Within DD-RSH-CAM, In substituting for Pb in AgPb2ClBr4 (space group C2/m) (1 in 6) (remark: doubtful) is found to have a computed largest E_g near the Fermi energy of 1.334 eV.
monoclinic Ba2ZnO3 (space group No. 15) was studied in r2SCAN0, where its computed largest E_g near the Fermi energy equals 5.500 eV and its computed HOMO-LUMO energy gap ΔE_HL equals 5.500 eV.
Within HSEsol, an indium-for-germanium substitution in monoclinic YZnGeN3 (space group No. 9) (1 of 6 replaced) is found to have a computed largest E_g near the Fermi energy of 2.205 eV, a computed HOMO-LUMO energy gap ΔE_HL of 0.865 eV, a net magnetic moment of the simulation cell (spin only) of 1 Bohr magnetons and a largest local magnetic moment (spin contribution) of 0.364 Bohr magnetons.
Within HSE06+D3(BJ), Ta2Se9 (space group P-1) is found to have a computed largest E_g near the Fermi energy of 1.295 eV and a computed HOMO-LUMO energy gap ΔE_HL of 1.295 eV.